Calculated properties

formula & system & functional & remark & piezoelectric tensor component e$_{33}$ [C/m²] & piezoelectric tensor component e$_{31}$ [C/m²] & piezoelectric tensor component e$_{15}$ [C/m²] & effective piezoelectric stress coefficient e$_{31}$,f of a clamped film [C/m²] \\
\hline
wurtzite ZnO with Li on 16.7% of the cation sites and Y on 16.7% of the cation sites & stress-free, one quasi-random Zn32Li8Y8O48 cell, single domain & r2SCAN+rVV10 & not checked against measurements & 1.67 & -0.55 & -0.43 & -1.52 \\